1. (0001) Pt3InSn surface (R-3m, no. 166): DFT (r2SCAN) work function 4.64 eV
2. (20-21) LuIr3Ga2 surface (P6/mmm, no. 191): DFT-PBEsol work function 4.60 eV